Simulation summary

Task: estimate the r²SCAN+SOC result for Sr₁₅CaSb₄As₄ [Imm2].
Answer: near-Fermi-level density of states (DOS, window half-width ≈ 0.4 eV) 0.459 states/eV per atom

Task: estimate the PET-MAD-S 1.6 (machine-learned potential) result for Ga₂S₂Te [I4₁md].
Answer: enthalpy of formation -0.73 eV/atom

Task: estimate the r²SCAN0 result for HP3-SiS₂.
Answer: calculated maximum gap around the Fermi energy 5.130 eV and calculated HOMO-LUMO energy gap ΔEHL 5.130 eV

Task: estimate the r²SCAN+SOC result for Ti₃MoGa₂ [P4/mmm].
Answer: near-Fermi-level density of states (DOS, window half-width ≈ 0.2 eV) 0.530 states/eV per atom

Task: estimate the r²SCAN result for the neutral Zr vacancy (V_Zr) (14-fold site) in Zr₃InC [C2/m] (supercell of 30 atoms).
Answer: near-Fermi-level density of states (DOS, window half-width ≈ 0.4 eV) 0.555 states/eV per atom

Task: estimate the LDA result for a neutral Sb-on-Al antisite defect (Sb_Al) in InAlBSb₃ [Imm2] (supercell of 30 atoms).
Answer: near-Fermi-level density of states (DOS, window half-width ≈ 0.4 eV) 0.230 states/eV per atom

Task: estimate the PBEsol result for HgZnSe₂ [Pmn2₁].
Answer: lattice constant a 4.135 angstrom, length of lattice vector b 8.332 angstrom and lattice parameter c 5.885 angstrom

Task: estimate the HSE06 result for the (10-10) surface of Ti2NiAl3 [P63/mmc] (13.2 Å film).
Answer: magnetic moment per atom 0.46 Bohr magnetons per atom